phosphonitrilic chloride in Cmc2$_{1}$ | MS1 | m$_{e}$* 1.73 m₀
AgRu$_{4}$MoNbTi in P4mm, 2/2 superlattice | r2SCAN | crystal density 10.30 g/cm^3 | average distance from each atom to its closest neighbor 2.664 Å | a 4.373 Å | lattice constant c 12.63 Å | average distance between Nb and its 8 nearest neighbours 2.706 Å | average distance between Ti and its 8 nearest neighbours 2.690 Å
Pt$_{2}$B (platinum boride) in Pnnm | MACE-MPA-0 (machine-learned potential) | bulk modulus B 230 GPa
chromium sulfide chloride, free-standing 2D crystal | HSE06 (remark: doubtful) | conduction band minimum below the vacuum level 4.59 eV
K$_{2}$TaNbO$_{6}$ (potassium tantalum niobium oxide) in R3m, 2/2 superlattice | HSE06 | calculated band gap 3.63 eV; vs measured: KTa0.5Nb0.5O3 (alloy): band gap 3.6 eV
intermetallic SrMg$_{2}$Cu in Cmcm | PET-MAD-S 1.6 (machine-learned potential) | E$_{f}$ -0.10 eV per atom
rhombohedral perovskite cesium germanium iodide | optB86b-vdW (remark: doubtful: the k-mesh, or the interpolation on it, may be too coarse) | directional harmonic mean hole mass ⟨1/m$_{h}$*⟩⁻¹ 0.154 m₀
Ba2ZrNbO6 in Pmma, 2 + 2 superlattice | r2SCAN | crystal density 6.431 g/cm^3 | average distance from each atom to its closest neighbor 2.231 Å | a 5.870 Å | b 4.157 Å | lattice constant c 11.74 Å | average distance between Zr and its 6 nearest neighbours 2.098 Å
CoNiSi2 in Pmm2, 1 + 1 superlattice | AM05 | magnetization M 0.05 Bohr magnetons per atom
ZnCN2 in R-3m | HSE03 | photon energy at which the absorption coefficient reaches 10 μm⁻¹ 5.174 eV | reflectance (589 nm) 13.59 % | real part of the complex refractive index at 589 nm 2.168 | imaginary part of the refractive index at 589 nm 0.000 | real part of the complex refractive index at 193 nm 2.059 | imaginary part of the refractive index at 193 nm 1.382
intermetallic NbFeCo$_{4}$ in F$\bar{4}$3m | LDA | magnetization M 0.98 Bohr magnetons per atom
Mg2C in Fm-3m | PBEsol | photon energy at which the absorption coefficient reaches 10 μm⁻¹ 2.279 eV | reflectance (589 nm) 32.80 % | real part of the complex refractive index at 589 nm 3.665 | imaginary part of the refractive index at 589 nm 0.227 | real part of the complex refractive index at 193 nm 2.194 | imaginary part of the refractive index at 193 nm 2.496